Calculated properties

compound & space group & system & experimental value & theory & remark & surface energy γ [J m⁻²] \\
\hline
monoclinic Rb$_2$HOBr & P2$_1$/m, #11 & (100) facet, 13.1 Å thick film & - & PET-OMat-S (machine-learned potential) & - & 0.15 \\
tetragonal YCaS$_2$ & P4/mmm, #123 & (110) facet, 8.3 Å thick film & - & HSE & doubtful: it includes the strain energy of another functional's geometry & 0.54 \\
triclinic thallium antimony sulfide & - & (100) facet, 8.6 Å thick film & - & GGA-PBEsol & - & 0.25 \\
hexagonal ZnCaPH & P6$_3$mc, #186 & (11$\bar{2}$0) facet, 7.9 Å thick film & - & PET-OMAD-S (machine-learned potential) & - & 0.80 \\
tetragonal AuPt$_2$La$_2$ & P4/mbm, #127 & (101) facet, 12.1 Å thick film & - & vdW-DF2 & doubtful: it includes the strain energy of another functional's geometry & 0.96 \\
rhombohedral TaTi$_3$C$_2$N$_2$ & R$\bar{3}$m, #166 & (11$\bar{2}$0) facet, 4.6 Å thick film & - & SevenNet-l3i5 (machine-learned potential) & - & 2.99 \\
α-gallium(III) oxide & R$\bar{3}$c, #167 & (0001) facet, 4.5 Å thick film & - & rSCAN & doubtful: it includes the strain energy of another functional's geometry & 1.34 \\
trigonal Ni$_2$LaMgAs$_2$ & P$\bar{3}$m1, #164 & (10$\bar{1}$0) facet, 10.7 Å thick film & - & GGA-PBEsol & - & 1.53 \\
tetragonal Zr$_2$N$_2$O & I4/mmm, #139 & (100) facet, 10.0 Å thick film & - & r2SCAN+D3(BJ)-ATM & - & 1.24 \\
hexagonal ZrPo & P6$_3$/mmc, #194 & (10$\bar{1}$0) facet, 6.5 Å thick film & - & BLYP & doubtful: it includes the strain energy of another functional's geometry & -0.11 \\
AgZnTe2 & I-42d & (110) surface, 6.6 Å film & - & vdW-DF2 & doubtful: it includes the strain energy of another functional's geometry & 0.30 \\
Ti2PdZn & I4/mmm & (100) surface, 7.7 Å film & - & r²SCAN & - & 1.75 \\
MgCd2ZnSe4 & P3m1 & (11-20) surface, 4.2 Å film & - & SevenNet-l3i5 (machine-learned potential) & - & 0.24 \\
tetragonal indium phosphide & P4$_2$/mnm, #136 & (001) facet, 14.6 Å thick film & InP (F-43m): surface energy 0.86 J/m² ((110) face, fracture surface energy) & vdW-DF3-opt2 & doubtful: it includes the strain energy of another functional's geometry & 0.72 \\
orthorhombic Ba$_3$Ge$_4$ & Immm, #71 & (010) facet, 7.5 Å thick film & - & HSE & doubtful: it includes the strain energy of another functional's geometry & 0.77 \\
Ta4Mn & I4/m & (101) surface, 8.6 Å film & - & HSE & doubtful: it includes the strain energy of another functional's geometry & 3.31 \\